First-principles data

r²SCAN shifted to the HSE06 gap predicts that trigonal Al₂Fr₂Sb₂O₇ [P3̄m1] has an absorption threshold for vertical transitions at α = 1 μm⁻¹ of 4.84 eV, a calculated onset–gap separation (E_onset − E_gap) of 0.08 eV, an absorption threshold for vertical transitions at α = 10 μm⁻¹ of 4.93 eV, a linear absorption coefficient (direct transitions, 589 nm) of 0.00 per μm and a limiting efficiency of a 0.5-micrometre-thick solar cell based on the direct absorption spectrum of 0.0 %.
r²SCAN shifted to the HSE06 gap gives monoclinic UCa₃O₆ [P2₁/c] an absorption threshold for vertical transitions at α = 1 μm⁻¹ of 4.23 eV, a calculated onset–gap separation (E_onset − E_gap) of 0.17 eV, an absorption threshold for vertical transitions at α = 10 μm⁻¹ of 5.28 eV, a linear absorption coefficient (direct transitions, 589 nm) of 0.00 per μm and a limiting efficiency of a 0.5-micrometre-thick solar cell based on the direct absorption spectrum of 0.0 %.
r²SCAN shifted to the HSE06 gap predicts that monoclinic Lu₂BaF₈ [C2/m] has an absorption threshold for vertical transitions at α = 1 μm⁻¹ of 9.82 eV, a calculated onset–gap separation (E_onset − E_gap) of 0.37 eV, an absorption threshold for vertical transitions at α = 10 μm⁻¹ of 10.24 eV, a linear absorption coefficient (direct transitions, 589 nm) of 0.00 per μm and a limiting efficiency of a 0.5-micrometre-thick solar cell based on the direct absorption spectrum of 0.0 %.
r²SCAN+rVV10 shifted to the HSE06 gap predicts that triclinic C₂₈H₂₈O₂P₂ [P1̄] has an absorption threshold for vertical transitions at α = 1 μm⁻¹ of 5.07 eV, a calculated onset–gap separation (E_onset − E_gap) of 0.01 eV, an absorption threshold for vertical transitions at α = 10 μm⁻¹ of 5.21 eV, a linear absorption coefficient (direct transitions, 589 nm) of 0.00 per μm and a limiting efficiency of a 0.5-micrometre-thick solar cell based on the direct absorption spectrum of 0.0 %.
r²SCAN shifted to the HSE06 gap predicts that Sr3MgPdO6 [R-3c] has an absorption threshold for vertical transitions at α = 1 μm⁻¹ of 4.15 eV, a calculated onset–gap separation (E_onset − E_gap) of 0.13 eV, an absorption threshold for vertical transitions at α = 10 μm⁻¹ of 4.37 eV, a linear absorption coefficient (direct transitions, 589 nm) of 0.00 per μm and a limiting efficiency of a 0.5-micrometre-thick solar cell based on the direct absorption spectrum of 0.0 %.
r²SCAN shifted to the HSE06 gap gives monoclinic Gd₂SrF₈ [C2/m] an absorption threshold for vertical transitions at α = 1 μm⁻¹ of 9.38 eV, a calculated onset–gap separation (E_onset − E_gap) of 0.18 eV, an absorption threshold for vertical transitions at α = 10 μm⁻¹ of 9.78 eV, a linear absorption coefficient (direct transitions, 589 nm) of 0.00 per μm and a limiting efficiency of a 0.5-micrometre-thick solar cell based on the direct absorption spectrum of 0.0 %.
r²SCAN+rVV10 shifted to the HSE06 gap gives AgInCl4 [P-42c] an absorption threshold for vertical transitions at α = 1 μm⁻¹ of 3.84 eV, a calculated onset–gap separation (E_onset − E_gap) of 0.04 eV, an absorption threshold for vertical transitions at α = 10 μm⁻¹ of 4.85 eV, a linear absorption coefficient (direct transitions, 589 nm) of 0.00 per μm and a limiting efficiency of a 0.5-micrometre-thick solar cell based on the direct absorption spectrum of 0.2 %.
r²SCAN+U shifted to the HSE06 gap predicts that RbGaVF6 [P312] has an absorption threshold for vertical transitions at α = 1 μm⁻¹ of 4.84 eV, a calculated onset–gap separation (E_onset − E_gap) of 1.69 eV, an absorption threshold for vertical transitions at α = 10 μm⁻¹ of 8.83 eV, a linear absorption coefficient (direct transitions, 589 nm) of 0.00 per μm and a limiting efficiency of a 0.5-micrometre-thick solar cell based on the direct absorption spectrum of 0.3 %.
r²SCAN shifted to the HSE06 gap predicts that hexagonal MnCaOS [P6₃mc] has an absorption threshold for vertical transitions at α = 1 μm⁻¹ of 3.73 eV, a calculated onset–gap separation (E_onset − E_gap) of 0.01 eV, an absorption threshold for vertical transitions at α = 10 μm⁻¹ of 3.81 eV, a linear absorption coefficient (direct transitions, 589 nm) of 0.00 per μm and a limiting efficiency of a 0.5-micrometre-thick solar cell based on the direct absorption spectrum of 0.5 %.
r²SCAN+U shifted to the HSE06 gap predicts that monoclinic Ca₃Mn₃As₄O₁₆ [P2₁/c] has an absorption threshold for vertical transitions at α = 1 μm⁻¹ of 5.04 eV, a calculated onset–gap separation (E_onset − E_gap) of 1.21 eV, an absorption threshold for vertical transitions at α = 10 μm⁻¹ of 5.96 eV, a linear absorption coefficient (direct transitions, 589 nm) of 0.00 per μm and a limiting efficiency of a 0.5-micrometre-thick solar cell based on the direct absorption spectrum of 0.0 %.
r²SCAN shifted to the HSE06 gap + SOC gives rhombohedral Al₂TlCsCl₈ [R3̄] an absorption threshold for vertical transitions at α = 1 μm⁻¹ of 5.50 eV, a calculated onset–gap separation (E_onset − E_gap) of 0.00 eV, an absorption threshold for vertical transitions at α = 10 μm⁻¹ of 5.58 eV, a linear absorption coefficient (direct transitions, 589 nm) of 0.00 per μm and a limiting efficiency of a 0.5-micrometre-thick solar cell based on the direct absorption spectrum of 0.0 %.
r²SCAN shifted to the HSE06 gap gives monoclinic Pu₂Si₂O₇ [C2/m] an absorption threshold for vertical transitions at α = 1 μm⁻¹ of 3.50 eV, a calculated onset–gap separation (E_onset − E_gap) of 0.08 eV, an absorption threshold for vertical transitions at α = 10 μm⁻¹ of 3.58 eV, a linear absorption coefficient (direct transitions, 589 nm) of 0.00 per μm and a limiting efficiency of a 0.5-micrometre-thick solar cell based on the direct absorption spectrum of 1.2 %.
r²SCAN shifted to the HSE06 gap gives monoclinic ordered Na₁.₅Li₀.₅HfO₃ [C2/m] an absorption threshold for vertical transitions at α = 1 μm⁻¹ of 6.83 eV, a calculated onset–gap separation (E_onset − E_gap) of 0.30 eV, an absorption threshold for vertical transitions at α = 10 μm⁻¹ of 7.10 eV, a linear absorption coefficient (direct transitions, 589 nm) of 0.00 per μm and a limiting efficiency of a 0.5-micrometre-thick solar cell based on the direct absorption spectrum of 0.0 %.
r²SCAN shifted to the HSE06 gap gives orthorhombic CsBa₂N₁₅ [Pnma] an absorption threshold for vertical transitions at α = 1 μm⁻¹ of 5.41 eV, a calculated onset–gap separation (E_onset − E_gap) of 0.22 eV, an absorption threshold for vertical transitions at α = 10 μm⁻¹ of 5.60 eV, a linear absorption coefficient (direct transitions, 589 nm) of 0.00 per μm and a limiting efficiency of a 0.5-micrometre-thick solar cell based on the direct absorption spectrum of 0.0 %.
r²SCAN shifted to the HSE06 gap gives rhombohedral OsSr₃LiO₆ [R3̄c] an absorption threshold for vertical transitions at α = 1 μm⁻¹ of 2.76 eV, a calculated onset–gap separation (E_onset − E_gap) of 0.00 eV, an absorption threshold for vertical transitions at α = 10 μm⁻¹ of 2.91 eV, a linear absorption coefficient (direct transitions, 589 nm) of 0.00 per μm and a limiting efficiency of a 0.5-micrometre-thick solar cell based on the direct absorption spectrum of 5.7 %.
r²SCAN shifted to the HSE06 gap predicts that Ca2(SO4)(OH)2 [C2/c] has an absorption threshold for vertical transitions at α = 1 μm⁻¹ of 7.30 eV, a calculated onset–gap separation (E_onset − E_gap) of 0.23 eV, an absorption threshold for vertical transitions at α = 10 μm⁻¹ of 8.55 eV, a linear absorption coefficient (direct transitions, 589 nm) of 0.00 per μm and a limiting efficiency of a 0.5-micrometre-thick solar cell based on the direct absorption spectrum of 0.0 %.